Calculated properties

Experiment gives NbN (NaCl type, Fm-3m) a cohesive energy of 7.405 eV per atom. Experiment gives NbN (hexagonal) a density of 8.43 g/cm³. According to r2SCAN, cubic niobium nitride (NbN) in No. 221 has a crystallographic density D_x of 6.97 g/cm3, an E_coh of 6.34 eV atom⁻¹ and a DOS at the Fermi level of 0.846 per eV per atom. At the PBEsol level, Cs3CuWSeS4 in P21/m shows a crystallographic density D_x of 4.08 g/cm3 and an E_hull (compound itself excluded from the hull) of 35 meV atom⁻¹. At the r2SCAN level, LuHfTaNbC4 in P2/m shows a crystallographic density D_x of 11.57 g/cm3, an E_hull (compound itself excluded from the hull) of 4 meV atom⁻¹, an E_coh of 7.74 eV atom⁻¹ and a DOS at the Fermi level of 0.21 per eV per atom. At the r2SCAN level, Cs3BiO3 in P213 shows a crystallographic density D_x of 5.48 g/cm3, an E_hull (compound itself excluded from the hull) of -103 meV atom⁻¹ and an E_coh of 3.32 eV atom⁻¹. According to r2SCAN, triclinic Sc4La4AsSe10Br in No. 1 has a crystallographic density D_x of 5.33 g/cm3, an E_hull (compound itself excluded from the hull) of 46 meV atom⁻¹ and an E_coh of 5.16 eV atom⁻¹. At the r2SCAN level, orthorhombic Sr2Bi2O7 (strontium bismuth oxide) in No. 74 shows a crystallographic density D_x of 7.03 g/cm3, an E_hull (compound itself excluded from the hull) of -58 meV atom⁻¹ and an E_coh of 4.42 eV atom⁻¹. According to r2SCAN, La15Pt44B16 in P4 has a crystallographic density D_x of 14.32 g/cm3, an E_hull (compound itself excluded from the hull) of 25 meV atom⁻¹, an E_coh of 6.39 eV atom⁻¹ and a DOS at the Fermi level of 0.23 per eV per atom. According to r²SCAN+rVV10, orthorhombic AlAsS in No. 55 has a crystallographic density D_x of 3.26 g/cm3, an E_hull (compound itself excluded from the hull) of 66 meV atom⁻¹ and an E_coh of 4.06 eV atom⁻¹.